Calculated properties

| Crystal | Space group | System | Functional | Remark | Result |
|---|---|---|---|---|---|
| dried non-crystalline SiO₂ with strained, surface-exposed Si and free OH at an areal density of 1.4 nm⁻² | - | C atom (in C3H8N; bonded to 3 H and N; one of 2 alike) of reacted Hf(NEtMe)4 (split into C6H16HfN2 (on O and Si) and 2 × C3H8N (on Si)), surface coverage 0.69 nm⁻² | r²SCAN ΔSCF on r²SCAN+rVV10 geometries | its lab check passed, but had no case like this; one small patch, and a learned potential made the glass; the surface is metastable, as it has a lower form; other products may be lower | C 1s XPS binding energy referred to the vacuum level of the surface before adsorption and calibrated to a single measured peak 290.90 eV |
| Ta diffusion in bulk hcp Ru | - | - | PBEsol | the same calculation in r2SCAN missed its lab check | diffusion activation energy Q, including any defect formation 5.36 eV |
| InGaZnO₄ (amorphous, low density, 5.24 g/cm³) | - | In atom (bonded to 5 O; 3.60 Å from the defect) at an O vacancy holding one H (charge +1; as H on metal; the missing O was bonded to 2 In, 1 Ga and 1 Zn; nearest metals Ga at 1.8 Å, Zn at 2.0 Å, In at 2.5 Å, In at 3.1 Å and In at 3.7 Å) | r2SCAN | not checked against measurements; a learned potential made the glass; without the cell's charged background, about 0.2 eV higher per unit of positive charge; with the core hole its sign may differ | initial-state indium 1s core-electron binding energy minus its mean value in the film without defects -0.53 eV; ΔE_B(In 1s, initial state) with respect to the same site in the defect-free cell 0.07 eV |
| TaCl₅ on Mo(110) with one threefold-hollow O per two surface Mo atoms in a (2×1) arrangement | - | coverage 0.89 × 10¹⁴ cm⁻², molecular state | r²SCAN+rVV10 | at best metastable, as a reacted form is lower in r2SCAN+rVV10 | net charge of the adsorbed species by Bader partitioning -0.11 e; adsorption-induced work function change -0.12 eV |
| polar orthorhombic (Pca21) HfO₂ | - | (111) film, +1% biaxial strain, homogeneous switching via Pbcm with O crossing the cation planes | r²SCAN+rVV10 | - | volume per cation site at the transition state 32.84 Å3; calculated bandgap (at the transition state) 4.8 eV |
| the aqueous reaction H2F2O2Si2 (SMILES F[Si]1(F)O[SiH2]O1) + H2O → SiF2(OH)(OSiH2OH) | - | undissociated molecules at 1 mol/L in pure water, no explicit solvent | DLPNO-CCSD(T)/CBS//B3LYP-D4 plus ωB97M-V/SMD solvation | checked against only a few measurements | ΔG_rxn at 25 °C -107.8 kJ mol⁻¹ |
| diamond cubic silicon | Fd-3m, No. 227 | scandium interstitial defect, M_tot = 2 μ_B at q = +1, M_tot = 3 μ_B at q = 0 | HISS | the spin is unsure; from an extrapolated curve; such barriers missed their lab check, and real ones can be far lower | classical electron capture barrier at charge +1 from the configuration coordinate diagram 0.12 eV |
| beta-silicon nitride | - | nitrogen-site vacancy, charge 0, spin 1/2, on the N site with 3 Si at a mean 1.73 Å, about Cs symmetry, nucleus: Si with 3 N at 1.73 to 1.74 Å, with the most spin | DD-PBE0 on HSE06 geometries | the isotropic part lacks core polarization | Fermi-contact hyperfine coupling a for silicon-29 -797 MHz; ²⁹Si anisotropic hyperfine parameter b (with A∥ = a + 2b) -49.7 MHz |
| dissociative electron attachment to gas-phase AlH₃(py) yielding H⁻ and AlH₂(py) | - | py: pyridine | CCSD(T)//ωB97X-D3(BJ) | not checked against measurements | reaction threshold energy from thermochemistry at 0 K 2.70 eV |
| the reaction Ir(acac)3* → Ir(acac)2* + acac* on Ir(111) precovered with 5.0 O per nm² | - | 1.61 nm² cell, acac: acetylacetonate | r²SCAN+rVV10//rev-vdW-DF2 | the same calculation in rev-vdW-DF2 missed its lab check on clean surfaces' barriers; the clean surface was searched harder than the layer; DFT didn't follow the whole path; the clean surface's value is doubtful | ΔE_TS relative to the clean surface (gas-phase reference for both) 0.40 eV |